Calculated properties

Task: estimate the GGA-PBEsol result for TaLu$_{3}$O$_{7}$ (C222$_{1}$).
Answer: direction-averaged hole mass m$_{h}$ (harmonic mean) 1.701 m0

Task: estimate the rev-vdW-DF2 result for Nb$_{4}$Li$_{2}$O$_{11}$ (C2/m) (under an applied pressure of 9 GPa) (remark: doubtful).
Answer: direction-averaged hole mass m$_{h}$ (harmonic mean) 1.844 m0

Q: What does PBE+D3(BJ) give for Hf2ZrS6 (R-3)?
A: The direction-averaged hole mass m$_{h}$ (harmonic mean) is 0.641 m0.

Q: What does GGA-PBE give for Ir$_{4}$GaLiO$_{8}$ (F$\bar{4}$3m) (remark: doubtful: the gap is so narrow that the bands may be inverted)?
A: The direction-averaged hole mass m$_{h}$ (harmonic mean) is 2.636 m0.